DFT results

1. PdAu5 (Cmmm): r2SCAN density of states within about 0.2 eV of the Fermi energy 0.295 states/eV per atom
2. HfSi2GeO8 (Cmm2): r2SCAN (remark: doubtful) κl,avg (300 K) 7.622 W/m·K, isotropic average of the lattice thermal conductivity tensor at 300 K in the absence of isotopic disorder 7.667 W/m·K
3. SnPbGe3Si3 (Pm), +1% biaxial strain in the (001) plane: PET-OMAD-S (machine-learned potential) V/N 25.1 Å³/atom
4. BaLa3Pd (Pm-3m), on the lattice of BaSr3Pd: HSE06 computed band-gap energy 0.00 eV
5. Ti3TaGa2N2 (P3m1): rev-vdW-DF2 computed band-gap energy 0.00 eV
6. AlB4N5 (I-4), at 8 GPa: HSE06 computed direct gap Eg,dir 6.190 eV
7. NaNiCl3 (R-3): r2SCAN (remark: doubtful) me* 5.03 m₀
8. LaZnGa2 (R-3m), on the lattice of LaAuGa2: PET-OMAD-S (machine-learned potential) (remark: without LO-TO splitting) highest optical phonon frequency at Γ 180 cm^-1
9. ScIr2Ga (Fm-3m), -2% biaxial strain in the (110) plane: HSE06 min. optical phonon freq. at Γ (imag. as negative) 164.0 cm^-1
10. Ta2CrIr (P4/mmm), at 4 GPa: TASK density of states within about 0.2 eV of the Fermi energy 0.604 states/eV per atom, mean Fermi velocity ⟨vF⟩ 4.239 10⁵ m/s
11. Mg2CoAl3 (P63/mmc): WC density of states within about 0.4 eV of the Fermi energy 0.503 states/eV per atom
12. Cu3CeBi2 (P-3m1): PBEsol magnetic moment per atom 0.16 Bohr magnetons per atom
13. GeSi7C2 (R3m), -3% biaxial strain in the (0001) plane, other dimensions held: PBEsol computed band-gap energy 0.00 eV
14. Hf3ZrGe4 (Cm): rev-vdW-DF2 computed band-gap energy 0.00 eV
15. InAl2BP4 (R3m): HSE06 (remark: doubtful: it includes the strain energy of another functional's geometry) ΔEf -0.29 eV/atom
16. NiB (Cmcm): PET-OMAD-S (machine-learned potential) bulk modulus K 271 GPa
17. Ba4Pt (P2/m): HSE06 ΔEf -0.48 eV/atom
18. Ca2CuSi (Fm-3m): PBEsol density of states within about 0.2 eV of the Fermi energy 0.455 states/eV per atom, mean Fermi velocity ⟨vF⟩ 5.133 10⁵ m/s, ħω_p (directional average) 4.276 eV, bulk resistivity × MFP, directional mean 15.04 10⁻¹⁶ Ω m²
19. SrZrAs2O8 (C2/m): r2SCAN d_min(Zr–first shell) 2.037 Å, distance from Zr to its farthest first-shell neighbor 2.116 Å
20. Nb6PtGa (Pm-3): PBEsol density of states within about 0.2 eV of the Fermi energy 1.483 states/eV per atom
21. SrAu6F8 (R-3): PBEsol (remark: without LO-TO splitting) highest optical phonon frequency at Γ 359 cm^-1
22. Ca2SSe (R-3m), -1.5% biaxial strain in the (0001) plane: HSE06 computed direct gap Eg,dir 3.893 eV
23. HfTiSi2O8 (I-4m2), on the lattice of HfSnSi2O8: mBJ computed band-gap energy 3.24 eV
24. W2Se3Te (P-6m2): HSE06+D3(BJ) V/N 19.9 Å³/atom
25. La2SeSF2 (Imm2): HSE06 computed band-gap energy 2.36 eV
26. zinc-blende InP (F-43m), +2.4% shear strain between [110] and [001]: r2SCAN (remark: doubtful) κl,avg (300 K) 69.02 W/m·K, isotropic average of the lattice thermal conductivity tensor at 300 K in the absence of isotopic disorder 69.71 W/m·K [expt.: InP (F-43m): thermal conductivity 0.68 W/(cm K), or 68 W/(m K) (300 K, n-type)]
27. stannite Cu2ZnGeSe4 (I-42m): r2SCAN lattice parameter a 5.579 Å, c-axis lattice parameter 11.19 Å, crystallographic density Dx 5.541 g/cm³, average nearest-neighbor distance 2.405 Å, average distance from Se to its 4 nearest neighbors 2.418 Å [expt.: a = 5.61, c = 11.047 Å (stannite, 300 K), density 5.5 g/cm³ (tetragonal stannite, observed)]
28. B5N3PAs (Imm2): SG4 ΔEf -0.34 eV/atom
29. Sn4S2SeTe (C2/m): PBEsol ΔEf -0.40 eV/atom
30. Hg4STe3 (R3m): PBEsol bulk modulus K 44 GPa
31. PtGe2 (Pnnm), +3.6% uniaxial strain along [001], other dimensions held: r2SCAN+SOC density of states within about 0.2 eV of the Fermi energy 0.414 states/eV per atom
32. LaNbO4 (P2/c): r2SCAN+D3(BJ) (remark: doubtful: it includes the strain energy of another functional's geometry) ΔEf -3.44 eV/atom